Simulation summary

ZrTa$_2$Si$_6$ (C222) by GGA-PBE -> heat of formation -0.51 eV/atom
Si3C2Ge (P3m1) by r²SCAN+rVV10 (remark: doubtful: it includes the strain energy of another functional's geometry) -> heat of formation 0.14 eV/atom
Pb2CGe (P3m1) by PET-OMat-S (machine-learned potential) -> heat of formation 0.98 eV/atom
In3PSb2 (Imm2) by PET-OMat-S (machine-learned potential) -> heat of formation -0.13 eV/atom
In$_3$Ni$_2$Lu$_{12}$ (I4/mmm) by GGA-PBE -> heat of formation -0.32 eV/atom
zirconium(IV) silicate (P2) by GGA-PBE (remark: doubtful: it includes the strain energy of another functional's geometry) -> heat of formation -3.01 eV/atom [measured: ZrSiO4 (zircon, I41/amd): formation enthalpy = -2033.4 kJ/mol, or -3.5125 eV/atom (298 K)]
NiRuSi$_3$ (I4mm) by PET-OMat-S (machine-learned potential) -> heat of formation -0.23 eV/atom
hexagonal Ho5NiAg3 (P6_3/mcm, #193) by GGA-PBE -> heat of formation -0.27 eV/atom
MoGdC$_3$ (Pmmn) by PBE+U -> heat of formation 0.23 eV/atom
CoNiSi2 (P4/mmm) by r²SCAN (remark: doubtful: it includes the strain energy of another functional's geometry) -> heat of formation -0.28 eV/atom
CsSnF3 (Pm-3m) by SCAN (remark: doubtful: it includes the strain energy of another functional's geometry) -> heat of formation -2.61 eV/atom
CoNi3Si8 (P4/mmm) by LDA -> heat of formation -0.53 eV/atom
In$_2$Ni$_3$LiMg$_2$ (P$\bar{4}$m2) by optB88-vdW (remark: doubtful: it includes the strain energy of another functional's geometry) -> heat of formation -0.24 eV/atom
TiNbMo4 (P2/m) by r²SCAN -> heat of formation -0.10 eV/atom
TaVO5 (I4mm) by r²SCAN (remark: doubtful: it includes the strain energy of another functional's geometry) -> heat of formation -2.56 eV/atom
CaPbNb2O6 (Amm2) by GGA-PBEsol -> heat of formation -2.47 eV/atom
GeSiS4 (I-4) by r²SCAN -> heat of formation -0.59 eV/atom
FeTiLa$_2$O$_6$ (P4/mmm) by GGA-PBEsol -> heat of formation -2.95 eV/atom
RuZrN$_2$ (R$\bar{3}$m) by PET-OMAD-S (machine-learned potential) -> heat of formation -0.89 eV/atom
Cs2Cu2Br3Cl3 (Fmm2) by GGA-PBEsol -> heat of formation -1.15 eV/atom
PdCoIr$_2$Si$_8$ (R$\bar{3}$m) by GGA-PBE -> heat of formation -0.41 eV/atom
GeSnO2 (P4mm) by LDA -> heat of formation -1.42 eV/atom
Mg$_2$GeZnO$_4$ (R3m) by SevenNet-l3i5 (machine-learned potential) -> heat of formation -1.80 eV/atom
lanthanum aluminium oxide (Cm) by GGA-PBE -> heat of formation -3.10 eV/atom [measured: La2Al2O6 (R-3c): formation enthalpy = -3588 kJ/mol (298 K)]